Ag9In2Sn in P-3m1 | PBEsol | lattice constant a 5.887 Å | lattice constant c 7.152 Å
t-HfO2, neutral Hf vacancy, 24-atom supercell at +3% (001) epitaxial strain | PBEsol | net spin moment of the cell 4 μB | largest spin moment on one atom 0.567 μB